First-principles data

crystal, symmetry, system, method, ⟨dNN⟩ [angstrom], slab thickness between the outermost nuclei [angstrom], minimum distance between any two atoms [angstrom]
InAlSe2, C2/c, "(001) surface, 17.2 Å film", HSE06 hybrid DFT, 2.528, 16.12, 2.271